At the ωB97M-V//ωB97X-D3(BJ) level, gaseous Sc(NMe2)2(OH) (name: bis(dimethylamido)(hydroxo)scandium) shows a Sc(4s) character of the attached electron's orbital at the anion's equilibrium geometry of 37 %, a Sc(3d) character of the attached electron's orbital at the anion's equilibrium geometry of 28 %, a portion of the geometry-optimised anion's extra-electron orbital falling outside the shells occupied in the free atoms of 30 % and a r_rms (added-electron orbital, anion at its optimized geometry) of 2.7 Å.

According to RPBE//r²SCAN+rVV10, the reaction OH(surface) + 1/2 F2(g) → F(surface) + 1/2 O2(g) + 1/2 H2(g) on MgO(111) pre-hydroxylated to 13.1 bridging OH/nm², with 3.3 OH/nm² subsequently displaced by F (0.92 nm^2 surface supercell) (remark: not checked against measurements) has a mean energy change of the reaction on going from zero to this coverage of -1.35 eV.

According to HSE06, interstitial O near the orthorhombic HfO2(100)/amorphous SiO2 interface (amorphous SiO2 layer, 1.2 Å away from interface 1, bonded to 2 oxygen when the charge is +2, and to 1 hafnium and 1 silicon when it is -2) (remark: one site in one model; a metastable level; not converged with the cell's size; this method missed its lab check; includes rebonding) has a vertical level for charge -1 → -2 above the VBM of orthorhombic HfO2 of 5.66 eV, an E_rel (q: -1 → -2, after the vertical transition) of 3.41 eV, a vertical level for charge -2 → -1 above the VBM of orthorhombic HfO2 of 0.37 eV, an E_rel (q: -2 → -1, after the vertical transition) of 1.88 eV and a ΔQ (-1/-2) of 21.0 amu^½ Å.

According to r²SCAN, the complex formed by a N-for-O substitution and H in an interstitial position in low quartz (SiO2) (total spin moment of 1 μB in the -1 charge state and 0 μB in the -2 charge state, with a metastable structure in the -2 charge state) (remark: one charge is never the lowest (negative U); the pair isn't bound at some charges; such energies were too low in their lab check) has a vertical defect-to-conduction-band transition energy, initial charge -2 of 3.31 eV and a vertical optical emission energy, defect to valence band, charge -2 before capture of 3.30 eV.

At the HSE06 level, the complex formed by a substitutional Al atom and a substitutional Al atom in diamond-cubic Ge (space group Fd-3m) (total magnetization (μB): 0 for q = 0, 1 for q = -1) (remark: the pair isn't bound at some charges; one charge would lose its carrier to a band) shows an acceptor ionization energy (0/-) of -0.01 eV and a (0/-) acceptor level below the conduction band of 0.80 eV.

According to RPBE//rev-vdW-DF2, the reaction SiH3CH3* → CH3* + SiH3* on Ni-terminated δ-Ni2Si(100) (axes b < a < c) precovered with 7.6 CH3 per nm² (cell cross-section 1.05 nm^2) (remark: not checked against measurements; the layer rearranges into a higher form than its reference, and a lower one may exist; the search may have missed a lower arrangement of the layer) has a reaction energy E_rxn, non-interacting separate adsorbates of 2.65 eV.

At the HSE06 level, an Ag-for-Ga substitution in β-Ga2O3 (charge +1, spin 1/2, on the Ga site with 6 O at a mean 2.00 Å, about C1 symmetry, nucleus: O with 2 Ga at 1.87 to 2.00 Å and 1 Ag at 2.00 Å, 3.23 Å from the atom with the most spin) shows a ¹⁷O HFC principal value Aii (lowest in magnitude) of -4.89 MHz, an intermediate-magnitude principal value of the ¹⁷O hyperfine tensor of -5.10 MHz, a ¹⁷O principal hyperfine coupling constant (largest in magnitude) of -35.2 MHz and a core contribution to the ¹⁷O Fermi contact term of 8.05 MHz.

According to r²SCAN, Re diffusion via vacancies in Ti3SiC2 (space group P6_3/mmc) (Si-site substitutional–vacancy pair, vacancy also on the Si site) has a QB(Re, TS) from Bader charge analysis of -1.44 e, a magnetic moment of Re at the transition state of 0 μ_B, a saddle-point relaxation volume of 1.4 Å^3, a shortest Re–Ti separation in the transition-state geometry of 2.42 Å and a shortest Re–Si separation in the transition-state geometry of 2.51 Å.

At the transition-state theory on r²SCAN+rVV10 level, the reaction Si-Si + H2 → Si-H + H-Si of one molecule with one Si-Si bond in SiOₓ (amorphous, x = 1.5, cell formula Si44O66) (typical single bond, r = 2.34 Å, attacked Si (2 O, 2 Si), leaving Si (4 Si, at 96°, 97° and 104° to the bond)) (remark: not checked against measurements; the glass is a bond-switching model; other bonds change too; no tunnelling or back reaction) shows a log10 prefactor (s⁻¹, incl. ZPE term, 25 °C) of 13.7, a lg k at 400 °C (rate constant k in s⁻¹, reactant molecule already beside the bond) of -1.6, a log10(r/s⁻¹) for the per-bond rate r at 400 °C and an equilibrium gas pressure of 1 bar of -10.8, a log10 prefactor (s⁻¹, incl. ZPE term, 400 °C) of 13.0, a lg k at 900 °C (rate constant k in s⁻¹, reactant molecule already beside the bond) of 4.3 and a log10(r/s⁻¹) for the per-bond rate r at 900 °C and an equilibrium gas pressure of 1 bar of -3.4.

At the r²SCAN on r²SCAN+rVV10 geometries level, a Cl atom (in Cl3Si; bonded to Si; one of 3 alike) of reacted SiCl4 (split into Cl3Si (on O) and Cl (on Al)) on hydroxyl-terminated alpha-Al2O3(1-102) with 4.1 terminal and 4.1 bridging OH groups per square nanometer (adsorption density 0.82 nm⁻²) (remark: other products may be lower) shows a Q_Bader of Cl (ground state) of -0.72 e, a final-state partial charge on Cl from Bader analysis, including the charge of the core hole of 0.04 e, a Bader electron gain ΔN of the adsorbate in response to core ionization (overestimates the transferred charge) of 0.11 and a range (max − min) of Cl 2p3/2 shifts over like atoms in the initial-state approximation of 0.36 eV.

At the binary-encounter-Bethe (BEB) theory on G0W0 levels//ωB97X-D3(BJ) level, gaseous NiF2 (name: nickel difluoride) (remark: not checked against measurements) shows a 200 eV total electron ionisation (EI) cross-section of 5.40 Å², a 500 eV total electron ionisation (EI) cross-section of 3.83 Å² and a 1000 eV total electron ionisation (EI) cross-section of 2.53 Å².

According to LAK with a full core hole on r²SCAN geometries, an O atom (neighbours Ga at 1.87 Å (which has 5 O), Ga at 1.92 Å (5 O), In at 2.10 Å (5 O)) in amorphous oxide with a metal composition of In:Ga:Zn = 1:4:1 (sample 8, generated by quenching, no defect introduced, smeared by 1 eV, energy axis anchored to the peak position measured for ZnO) (remark: such values missed their lab check; a learned potential made the glass) has a X-ray absorption onset E_onset at the O K edge (0.25 Mb criterion) of 532.60 eV, an O K-edge XAS intensity-weighted average energy (IWAE, 528–548 eV) of 538.70 eV, an energy position of peak 1 of 2 in the O K-edge X-ray absorption near-edge structure of 535.5 eV and an O K-edge absorption peak energy (2nd of 2 peaks) of 538.5 eV.

At the HSE06 level, Ti on Hf's site in HfO2 (space group Pca21) (charge +2, spin 1, about C1 symmetry, nucleus: O with 1 Ti at 1.91 Å and 2 Hf at 2.23 to 2.54 Å, 2.78 Å from the atom with the most spin) (remark: a lower, rearranged state exists; the electron may be partly the host's own) shows a ¹⁷O HFC principal value Aii (lowest in magnitude) of 11.9 MHz, an intermediate-magnitude principal value of the ¹⁷O hyperfine tensor of 12.6 MHz, a ¹⁷O principal hyperfine coupling constant (largest in magnitude) of -102 MHz and a core contribution to the ¹⁷O Fermi contact term of 33.5 MHz.

At the PBEsol on rescaled r²SCAN geometries level, an additional C atom in a-Ti35Al15N50 (no ZPVE, mean of per-cell values) (remark: not checked against measurements; the glass itself settled at a saddle, which makes this unsure; an unconverged hop may be higher; for H in metallic glasses such barriers are mostly above the measured ones; a learned potential made the glass) shows an activation energy for permeation per atom, referenced to carbon in diamond of 2.71 eV.

According to r²SCAN with a full core hole, an O atom (neighbours Ga at 1.84 Å (which has 4 O), Ga at 1.89 Å (4 O), Ga at 1.95 Å (5 O); 2.71 Å from the defect) at an O vacancy (charge 0; the missing O was bonded to 3 Ga; nearest metals Ga at 1.5 Å, Ga at 1.8 Å, Ga at 2.4 Å, Ga at 2.9 Å and In at 3.6 Å) in amorphous In-Ga oxide (In:Ga = 1:5) (remark: such values missed their lab check; a learned potential made the glass) has a shift in the O K-edge absorption threshold with respect to the same atom without the defect of 0.10 eV and an O K-edge XAS centroid shift vs. the same atom in the defect-free structure of -0.22 eV.

According to LAK on r²SCAN geometries, an O atom (bonded to 3 In and 1 Zn; 3.11 Å from the defect) at an O vacancy with one H 2.2 Å away (charge -1; as H on metal; the missing O was bonded to 2 In and 1 Zn; the metals nearest to the vacant site are Zn at 1.7 Å, In at 1.7 Å, In at 1.9 Å, Zn at 3.1 Å and Zn at 3.5 Å) in indium zinc oxide (amorphous, 1 In per 1 Zn) (remark: such values missed their lab check; a learned potential made the glass; it may ionize in a larger cell; metals trap two of the electrons, and in HSE06 such forms are almost never as stable as charge +1) has a C_Q(¹⁷O) of -1.88 MHz.

According to HSE06 on r²SCAN geometries, a-InGaZnO4 (cooling rate 3 K/ps) (pristine) (remark: such values missed their lab check, which had only other elements; a learned potential made the glass) has a ¹¹⁵In C_Q magnitude averaged over sites and over 8 quenched models of 217 MHz, a site-averaged absolute QCC (C_Q) of In-115, minimum among 8 quenched structures of 191 MHz, a ¹¹⁵In NMR quadrupolar coupling C_Q (mean absolute value, maximum over 8 melt-quench models) of 239 MHz and a 1σ sample-to-sample spread in the mean absolute ¹¹⁵In quadrupolar coupling constant C_Q across 8 quenched samples of 15 MHz.

According to r²SCAN on r²SCAN+rVV10 geometries, the reaction Zn-O + NH3 → Zn-NH2 + H-O of one molecule with one Zn-O bond in amorphous ZnSnO3 (at one 1.92 Å bond picked for a low transition state, with the attacked Zn bonded to 4 O, and the leaving O to 2 Zn and 1 Sn at angles of 123° and 125° to the bond) (remark: barely checked against measurements; a learned potential made the glass; other bonds change too; probably about 0.2 eV too low, to judge by coupled cluster on molecules; the search is unsure in glasses with a metal; the attacked bond doesn't fully break) has an energy of the activated complex relative to the free gas and the bare glass of 1.22 eV.

At the r²SCAN level, an extra O atom in amorphous Ti38B25N37 (in one cell, at the highest saddle of the easiest endless path, with nearby atoms Ti 1.82, Ti 1.85, Ti 1.91 Å away) (remark: a learned potential made the glass) shows an ωim of O in the fixed host, lowest of three modes of 114 cm⁻¹, a frozen-host O vibrational frequency ν2 (second of three in ascending order) of 565 cm⁻¹ and a ν_max of the three O modes (host fixed) of 756 cm⁻¹.

According to r²SCAN on HSE06 geometries, Ca on Zr's site next to Ta on Zr's site in monoclinic ZrO2 (space group P21/c) (charge 0, spin 1/2, about C1 symmetry, nucleus: Ca with 7 O at 2.25 to 2.41 Å, part of the defect, 2.28 Å from the atom with the most spin) (remark: this charge is never the stable one; the isotropic part lacks core polarization) has an A_iso(⁴³Ca) of 3.04 MHz and an anisotropic ⁴³Ca hyperfine constant b (A∥ = a + 2b) of -0.17 MHz.

At the r²SCAN+rVV10 level, wurtzite GaN with Mg on 16.7% of the cation sites and Sn on 16.7% of the cation sites (stress-free, one quasi-random Ga32Mg8Sn8N48 cell) shows a mean Ga charge state from Bader partitioning, positive for electron loss of 1.65 e, a mean Mg charge state from Bader partitioning, positive for electron loss of 1.70 e, a mean Sn charge state from Bader partitioning, positive for electron loss of 2.02 e and a mean N charge state from Bader partitioning, positive for electron loss of -1.72 e.

According to LAK on r²SCAN geometries, an O atom (bonded to 4 Zn; 3.78 Å from the defect) at an O vacancy holding two H (charge +2; as one H on metal and a hydroxyl; the missing O was bonded to 2 In and 2 Zn; nearest metals In at 2.1 Å, In at 2.2 Å, Zn at 2.6 Å, Zn at 3.1 Å and Zn at 3.2 Å) in amorphous oxide with a metal composition of In:Ga:Zn = 2:1:3 (remark: such values missed their lab check; a learned potential made the glass; the sign means little, as η is near 1) has a C_Q(¹⁷O) of 1.34 MHz.

According to rev-vdW-DF2//r²SCAN+rVV10, the etch step (*Si)2(*SiF)CF + HF(g) → (*Si)2CHF + *SiF2 (HF breaking the C-Si dimer bond; C in place of the reacting Si atom) on F-terminated Si(100)-(2×1) (one F per dimer atom) (supercell cross-section 1.18 nm²) (remark: not checked against measurements) has an energy change on adsorption of the intact reactant (negative if bound) of -0.36 eV.

At the TASK level, Ga on Hf's site near the interface of amorphous HfO2 on amorphous InGaZn4O7 (0.4 Å into the amorphous HfO2 from interface 2, at a site bonded to 7 O) (remark: one site in one model; involves a charge at which the stack's own anions bond to each other; the same calculation in HSE06 missed its lab check) shows a disproportionation energy U_eff for 2 D^q → D^(q+1) + D^(q−1), q = 0 of -0.86 eV.

According to rev-vdW-DF2, the bond scission CH3CH2OH(a) → CH2CH2OH(a) + H(a) on Mo(110) with an ethylbenzene adlayer of 1.7 molecules/nm² (1.75 nm² cell, PhEt: ethylbenzene) (remark: the search may have missed a lower arrangement of the layer) has a length of the breaking C-H bond in the transition state of 1.49 Å, a transition-state imaginary-mode wavenumber with immobile slab atoms, sign dropped of 1088 cm⁻¹, a net Bader charge of the adsorbate at the transition state of -0.45 e and a ZPE correction to Ea,fwd of -0.17 eV.

At the HSE06 level, a Ru-for-Al substitution in AlGa3P4 (space group P-43m) (ordered compound, μi set to the pure elements) (remark: a hybrid suits this metal reservoir poorly; not checked against measurements) shows an E_form (EF at midgap) of 2.29 eV, a ground-state defect charge for EF − EV = Eg/2 of 0.00 e, a defect formation energy at the valence band maximum (q = +1) of 1.25 eV, a defect formation energy at the valence band maximum (q = 0) of 2.29 eV, a defect formation energy at the valence band maximum (q = -1) of 3.70 eV and a defect formation energy at the valence band maximum (q = -2) of 5.67 eV.

According to rev-vdW-DF2, the loss of one O atom from adsorbed CH2CO to the Rh(100) surface, leaving CH2C* and O* (remark: not checked against measurements) has a reaction energy E_rxn, non-interacting separate adsorbates of 0.06 eV.

According to r²SCAN with semicore states, a Ga atom (bonded to 5 O at 1.84 to 2.22 Å) in amorphous oxide with a metal composition of In:Ga:Zn = 2:3:1 (melt-quench model no. 7, without defects) (remark: such values missed their lab check; a learned potential made the glass) has a C_Q (e²qQ/h) of ⁷¹Ga of 31.3 MHz.

At the binary-encounter-Bethe (BEB) theory on Hartree-Fock orbitals with an ωB97M-V threshold level, gaseous TiMeCl3 (name: trichloro(methyl)titanium) (remark: not checked against measurements) shows a rate coefficient for ionization by electron impact (Maxwell–Boltzmann distribution, k_BT_e = 2 eV) of 1.8e-16 m³/s, a rate coefficient for ionization by electron impact (Maxwell–Boltzmann distribution, k_BT_e = 3 eV) of 2e-15 m³/s and a rate coefficient for ionization by electron impact (Maxwell–Boltzmann distribution, k_BT_e = 5 eV) of 1.6e-14 m³/s.

At the PBEsol on r²SCAN+rVV10 geometries level, a free-standing (100) slab of polar orthorhombic (Pca21) Hf0.5Zr0.5O2 with 3 cation layers (polar c axis, layer-by-layer Hf/Zr ordering, no adsorbates) (remark: not checked against measurements) shows an E_rel of the parent crystal (reference: bulk monoclinic P21/c) of 55.2 meV per cation.

At the r²SCAN-D4//ωB97X-D3(BJ) level, the gas-phase ion-pair formation e⁻ + SeCl(OtBu) → SeCl⁻ + OtBu⁺ (rearranged) + e⁻ (remark: not checked against measurements) shows a thermochemical reaction threshold ΔE(0 K) of 5.88 eV.

At the RPBE level, AlAs (space group F-43m) (stretched along [100] with all other stress components relaxed to a constant 8 GPa hydrostatic pressure, stress and strain in excess of their hydrostatic values) (remark: past the first instability in r2SCAN) shows a true stress in tension at 32.5% strain of 23.5 GPa.